First-principles data

* IGZO (P2/m), lithium–hafnium complex (Li_Zn–Hf_In), with its cations ordered, in its lowest form at each charge: HSE06 (remark: the pair may not be bound; the supercell may bias an open shell's anisotropy; a charge isn't stable at this strain; not checked against measurements) change in formation energy at +2% biaxial strain in the (001) plane (charge +2, Fermi level at the valence band top) 200 meV